Computed values

When Nb₇Zr (No. 229) is calculated with r2SCAN, the volume per atom is 18.5 Å³ per atom.
When AgCu₄Dy (No. 216) is calculated with PBEsol, the bulk modulus B is 129 GPa.
We ran r2SCAN+rVV10 on Ag₂In₂S₃Se (No. 5) and found that its maximum acousto-optical figure of merit n⁶p²/(ρv³) for longitudinal sound waves is 21.90 10⁻¹⁵ s³/kg, its largest Brillouin scattering figure of merit n⁷p²/ρv is 401 10⁻⁹ m² s/kg, its pressure coefficient of the mean refractive index is -0.53 10⁻³ per GPa and its highest photoelastic stress coefficient is 63.24 per TPa.
When Nb₆O₁₁V₃ (No. 164) is calculated with r2SCAN, the largest atomic magnetic moment is 2.03 μB, the magnetization is 0.00 T and the energy change from FM to the most stable non-FM ordering is -193 meV per magnetic atom.
We ran r2SCAN on BaNb₂O₆ (No. 60) and found that its shear modulus G is 41 GPa and its E is 106 GPa.
We ran r2SCAN on CaO₆Pt₃ (No. 65) (temperature: 300, grain: 1000) and found that its lattice thermal conductivity κ_L in the c direction at 300 K from the phonon BTE with the r2SCAN functional is 50.34 W/m-K.
We ran Meep, on r2SCAN+rVV10 on Ga₂HfIr₂Ru (No. 164) and found that its contrast of the reticle's dense line/space pattern is 94.9 % and its mask-induced best-focus difference between two pitches is 5.7 nm.
When stibiotantalite (O₄SbTa) is calculated with r2SCAN+rVV10, the bulk modulus B is 90 GPa.
When Cu₂Mg (No. 194) is calculated with r2SCAN, from the optical spectrum, the Drude plasma frequency is 6.37 eV.
We ran r2SCAN+rVV10 on Ge₃S₆Te₂ (No. 66) and found that its polarised reflectance contrast ΔR at 555 nm is 9 points.
When As₄CuGaSi₂ (No. 82) is calculated with r2SCAN+rVV10, the computed band gap E_g is 0.68 eV.
When the (0001) surface of LiAl2B4N (R-3m) is calculated with r2SCAN, the vacuum work function is 1.30 eV.
We ran HSE06 with independent particles on LuO₆Sb₃ (No. 7) (wavelength: 193) and found that its optical absorption coefficient at 193 nm (HSE06 bands) is 70.45 per μm, its electronic contribution to the relative permittivity from HSE06 bands at the independent-particle level is 4.80 and its V_d (HSE06 bands) is 18.9.
When α-AgAlO₂ (carriers: electrons) is calculated with a model fitted to full electron-phonon transport (PBEsol, on bands fitted to HSE06's), the peak directionally averaged thermoelectric power factor for electrons, predicted by a model fit to full matrix elements is 8.4 μW/(cm K²).
When LaZn2Ga2 (I4/mmm) is calculated with r2SCAN, the magnetic moment is 0.00 Bohr magnetons per atom.
We ran G0W0 with the Bethe-Salpeter equation (from r2SCAN) on GaGeLaO₅ (No. 55) and found that its G0W0-BSE energy of the first direct exciton is 5.49 eV and its computed exciton binding energy E_b accounted for in the optical band gap is 0.28 eV.